First-principles data

Task: estimate the DD-r2SCAN result for the Ge_Al–Ca_Al complex in AlN (lowest-energy structure taken separately for each charge) (remark: the pair may not be bound; not checked against measurements).
Answer: (2−/0) charge transition level above the VBM 5.71 eV, pressure derivative of the (0/-2) level position above the valence-band maximum 29 meV/GPa and shift per unit pressure of the (0/-2) trap depth measured from the conduction band edge, EC − ET 15 meV/GPa

Task: estimate the rev-vdW-DF2//r2SCAN+rVV10 result for the etch reaction YF3(s) + 2 HI(g) → YFI2(g) + 2 HF(g) of solid YF3 (space group Pnma) (remark: only r2SCAN+rVV10 has a lab check's verdict).
Answer: overall reaction energy per atom removed 4.43 eV

Task: estimate the DFT (PBEsol) result for substitutional Co on the Ta site at the 1/2⟨111⟩ edge dislocation in Ta (space group #229) (Burgers vector b = 1/2⟨111⟩, ξ = ⟨112⟩, glide on (110), linear defect density of 1 per 8.0 Å) (remark: the same calculation in r2SCAN missed its lab check).
Answer: dislocation binding energy Eb (Eb > 0 means attraction) 0.90 eV

Q: What does r2SCAN meta-GGA give for a Zn atom (bonded to 3 O; to 4 O without the defect; 1.94 Å from the defect) at an O vacancy (charge 0; the missing O was bonded to 5 Zn; nearest metals Zn at 1.9 Å, Zn at 2.0 Å, Zn at 2.1 Å, Zn at 2.4 Å and Zn at 2.6 Å) in amorphous Ga-Zn mixed oxide with a molar Ga-to-Zn ratio of 1:5 (remark: not checked against measurements; a learned potential made the glass; with the core hole its sign may differ)?
A: The initial-state Zn 1s core-level binding energy shift relative to the Zn average in the defect-free film is 0.76 eV and the initial-state zinc 1s core-electron binding energy minus that of the same atom without the defect is 0.58 eV.

Task: estimate the r2SCAN meta-GGA result for Fe diffusion via vacancies in MoC (space group #187) (occupying the Mo lattice site, associated with a missing Mo atom).
Answer: iron Bader net charge in the minimum-energy state 0.76 e, local magnetic moment on Fe in the most stable configuration 1.44 Bohr magnetons, defect relaxation volume in the ground state -6.1 Å^3 and minimum Fe-C distance in the ground state 2.04 Å

Task: estimate the RPBE on r2SCAN geometries result for Mo diffusion via vacancies in Ru2Al3 (space group #139) (occupying the Ru lattice site, associated with a missing Ru atom) (remark: the same calculation in r2SCAN missed its lab check; an upper bound).
Answer: Q at fixed vacancy concentration 2.72 eV

Task: estimate the HSE06-D3(BJ)//r2SCAN+rVV10 result for the etch step (*Ge)(*GeF)2GeF + H2O(g) → (*Ge)(*GeF)GeF(OH) + *GeHF (H2O breaking the Ge-Ge chain bond) on slab of Ge(110) whose top-layer atoms are each capped with one F (periodic slab with a lateral area of 1.36 nm²) (remark: not checked against measurements).
Answer: energy of adsorption before reaction (negative = favourable) -0.48 eV and E(product) − E(separated reactants) 0.64 eV

Q: What does r2SCAN+rVV10 give for the 16-formula-unit cell of α-PbO2-phase TiO2 containing 1 Zn and 2 Ta in place of Ti atoms (most favorable arrangement found, no external stress) (remark: this method missed its lab check; the rutile cell can't hold a distortion that may lower it; these methods wrongly put other TiO2 phases below rutile; the α-PbO2-type cell's phonons weren't tested)?
A: The energy difference ΔE relative to the rutile structure is -27.0 meV per formula unit.

Q: What does rev-vdW-DF2 give for SiH2Cl2 adsorbed on the clean TaC(100) surface (0.78 intact molecules per nm²) (remark: at best metastable, as a reacted form is lower in r2SCAN+rVV10)?
A: The length of the shortest adsorbate-to-surface Si-C bond is 1.82 Å.

Task: estimate the DD-PBE0 on HSE06 geometries result for Y_La in A-La2O3 (charge +1, spin 1/2, about C1 symmetry, nucleus: La with 7 O at 2.33 to 2.80 Å, 2.8 Å from the atom with the most spin) (remark: the isotropic part lacks core polarization).
Answer: isotropic HFCC for lanthanum-139 -14.0 MHz and lanthanum-139 axial hyperfine parameter b (with A∥ = a + 2b) -0.79 MHz

Task: estimate the HSE06 on r2SCAN geometries result for an In atom (bonded to 5 O; to 6 O without the defect; 2.31 Å from the defect) at an O vacancy (charge +2; the missing O was bonded to 2 In and 1 Ga; nearest metals Ga at 2.0 Å, In at 2.3 Å, In at 2.5 Å, Ga at 2.7 Å and In at 3.0 Å) in amorphous In-Ga mixed oxide with a molar In-to-Ga ratio of 2:1 (remark: such values missed their lab check, which had only other elements; a learned potential made the glass; the sign means little, as η is near 1).
Answer: indium-115 quadrupolar coupling C_Q 205 MHz

Task: estimate the r2SCAN meta-GGA result for rutile GeO2 (P42/mnm) containing 7.5×10²⁰ cm⁻³ substitutional Sb on Ge sites (2.08% site fraction) (neutral dopants in a periodic supercell, undoped r2SCAN lattice parameters, without SOC) (remark: not checked against measurements).
Answer: Fermi level position with respect to the conduction band edge (EF − Ec) 0.877 eV

Task: estimate the ωB97M-V//r2SCAN+rVV10 result for Ta(NtBu)(NEt2)3 adsorbed on bare bixbyite In2O3(111) (0.56 intact molecules per nm²) (remark: not checked against measurements).
Answer: adsorption energy (negative if bound) -2.81 eV

Q: What does HSE06 hybrid DFT give for Pt_Ge in tetragonal GeO2 (charge +1, spin 1/2, about D2h symmetry, nucleus: O with 3 Ge at 1.88 to 1.90 Å, 3.92 Å from the atom with the most spin, mean of 8 alike)?
A: The ¹⁷O hyperfine coupling (Axx + Ayy + Azz)/3 is -0.53 MHz, the uniaxial hyperfine constant b of the oxygen-17 nucleus (A∥ = a + 2b) is -1.27 MHz, the ¹⁷O CQ is 7.96 MHz, the EFG asymmetry parameter η is 0.13, the Voronoi spin population of the atom is 0.006 electrons and the p-orbital spin population in the atom's PAW sphere is 0.005 electrons.

Task: estimate the rev-vdW-DF2 result for the band of the rock of CH3 bonded to Si (the 3rd highest in wavenumber of 3 such; one mode per cell) at the reacting site after the step SiMe3(NMe2) → SiMe3* + NMe2* on m-HfO2(-111) surface without adsorbates (lateral cell size 1.3 nm²) (remark: not checked against measurements; the product may have lower forms).
Answer: infrared band strength per cell for out-of-plane polarisation 0.1 km/mol

Task: estimate the HSE06 on r2SCAN geometries result for an In atom (bonded to 4 O; to 5 O without the defect; 1.98 Å from the defect) at an O vacancy (charge 0; the missing O was bonded to 3 In; nearest metals In at 1.6 Å, In at 2.0 Å, In at 2.4 Å, Zn at 3.1 Å and In at 3.5 Å) in amorphous In-Zn mixed oxide with a molar In-to-Zn ratio of 2:1 (remark: such values missed their lab check, which had only other elements; a learned potential made the glass).
Answer: indium-115 quadrupolar coupling C_Q 151 MHz

Task: estimate the rev-vdW-DF2 result for OH adsorbed on silicon-terminated PtSi(011) (lattice axes b < a < c) with a precoverage of 15.8 Si per nm² (simulation cell of 1.58 nm² in the surface plane) (remark: the surface itself rearranges; the layer rearranges into a lower form than its reference; the search may have missed a lower arrangement of the layer).
Answer: adsorbate net charge from Bader charge analysis -0.81 e, adsorption-induced work function change -0.04 eV and wavenumber of the stiffest harmonic adsorbate mode 3716 cm⁻¹

Q: What does transition-state theory with Eckart tunneling on PBE0-D3(BJ)//ωB97X-D3(BJ) give for gas-phase ligand exchange between Mo(CH2CHCH2)4 and SiH3N(CH3)2 to give Mo(CH2CHCH2)3(N(CH3)2) and SiH3CH2CHCH2 (remark: not checked against measurements; part of the path wasn't followed, so the barrier may be higher)?
A: The base-10 logarithm of the limiting high-pressure rate constant k∞ in cm³ molecule⁻¹ s⁻¹ at 100 °C is -45.0, the base-10 logarithm of the limiting high-pressure rate constant k∞ in cm³ molecule⁻¹ s⁻¹ at 200 °C is -38.8, the base-10 logarithm of the limiting high-pressure rate constant k∞ in cm³ molecule⁻¹ s⁻¹ at 300 °C is -34.8 and the base-10 logarithm of the limiting high-pressure rate constant k∞ in cm³ molecule⁻¹ s⁻¹ at 400 °C is -32.0.

Task: estimate the LC-ωPBE-D3(BJ)/SMD//B3LYP-D4 result for rupture of the silicon–oxygen bond of the low-k organosilicate model compound Si(CH3)(OH)2-OSiH3 by the OH⁻ anion in an aqueous medium (2 additional explicit H₂O, etchant at 1 mol L⁻¹, associative reaction path) (remark: this method missed its lab check).
Answer: Gibbs energy of activation at 25 °C taken as the largest increase from the reactants or any preceding minimum 58.9 kJ/mol and log10 k (Eyring, per bond, k in s⁻¹, 25 °C, 1 M etchant) 2.5

Q: What does DD-RSH-CAM give for Gd_Pb in rock-salt PbSe (remark: a further charge may be stable; this method missed its lab check)?
A: The highest stable charge state is 1 e and the q_min (lowest stable charge state) is 0.00 e.

Q: What does PBE0-D3(BJ)/SMD//B3LYP-D4 give for the aqueous oxidation of the Ge-Ge bond of Ge(OH)F2-GeH3 (a cluster model of germanium) by HO2⁻ (3 further explicit waters, etchant at 1 mol/L, multistep oxidation) (remark: this method missed its lab check; B3LYP-D4 and ωB97M-V disagree, so the saddle may be misplaced; ωB97M-V's barriers for Ge and SiGe are far above those from measured etch rates)?
A: The largest free energy barrier at 25 °C measured from the reactants or any preceding on- or off-pathway minimum is 78.6 kJ/mol and the log10 k (Eyring, per bond, k in s⁻¹, 25 °C, 1 M etchant) is -1.0.

Q: What does HISS give for an As-site vacancy near the interface of Al2O3 atop As-terminated GaAs(001) (3.6 Å into the GaAs from interface 1, the upper As-terminated (001) face of GaAs against Al2O3, at a site bonded to 4 Ga) (remark: one site in one model; a metastable level in HSE06; includes a wider rearrangement of the stack; the defect moves or rebonds away from this site; the same calculation in HSE06 missed its lab check)?
A: The trap energy ET − EV for the +1/0 transition, with respect to the GaAs valence band is 0.94 eV.

Task: estimate the r2SCAN meta-GGA result for an additional nickel atom in the amorphous GeSe matrix (charge state q = +1, lowest-energy site per supercell, averaged over supercells) (remark: a learned potential made the glass; charge or spin leaves the guest in some cells).
Answer: electrons lost by Ni according to Bader charge analysis 0.10 e and spin moment of the whole cell (N↑ − N↓) 1 Bohr magnetons

Q: What does r2SCAN meta-GGA give for diffusion of the pair of substitutional S and a vacancy on Al sites along the (101)[010] symmetric tilt grain boundary in θ-CuAl2 (remark: not checked against measurements; a lower structure of the clean boundary exists)?
A: The energy change on moving the defect from bulk CuAl2 to the boundary (negative if energetically favourable) is -0.54 eV.